Computed values

At the PBEsol level, a (100) film of BeTe₃Zn₂ (t_film ≈ 8 Å, surface ∥ parent {110}_cubic) shows an ionization potential of 5.23 eV. At the HSE06 level, P substituting for C in Cr2C [R-3m] (8.33% P) shows a density of states within about 0.4 eV of the Fermi level of 0.520 states/eV per atom. At the LDA level, a (110) film of HfAuCuIn (about 9 Å thick) shows a work function of 4.55 eV. According to rVV10, Mn on the Sb site (Mn_Sb) (site 4 of 4) in Sb₄Te₃ [C2/m] (1-in-24 replacement) has a lattice constant a of 7.584 Å, a lattice constant b of 4.368 Å, a lattice constant c of 28.32 Å, a mean distance from the doped site to its 6 nearest neighbours of 2.932 Å and a change in volume per atom of -1.456 %.